Calculated properties

[HSE06 hybrid DFT] hexagonal boron nitride, O_N–N_B complex, at the measured lattice, charge 0, spin 1/2, about Cs symmetry, nucleus: N with 1 N at 1.39 Å and 2 B at 1.44 to 1.48 Å, 1.39 Å from the atom with the most spin, mean of 2 alike: isotropic ¹⁴N hyperfine coupling a = -2.53 MHz, axial ¹⁴N hyperfine coupling b (A∥ = a + 2b) = 3.40 MHz, quadrupole coupling eQVzz/h of ¹⁴N = 3.64 MHz, field-gradient asymmetry η = 0.39, net spin on the atom (in its Voronoi cell) = 0.058 electrons, net s spin on the atom (in its PAW sphere) = -0.001 electrons
[HSE06 hybrid DFT] aluminium nitride (AlN), Mg_Al–Ge_Al complex, charge +1, spin 1/2, about Cs symmetry, nucleus: N with 4 Al at 1.88 to 1.90 Å, 2.9 Å from the atom with the most spin: isotropic ¹⁴N hyperfine coupling a = 2.46 MHz, axial ¹⁴N hyperfine coupling b (A∥ = a + 2b) = 3.38 MHz, quadrupole coupling eQVzz/h of ¹⁴N = 0.40 MHz, field-gradient asymmetry η = 0.08, net spin on the atom (in its Voronoi cell) = 0.060 electrons, net s spin on the atom (in its PAW sphere) = 0.002 electrons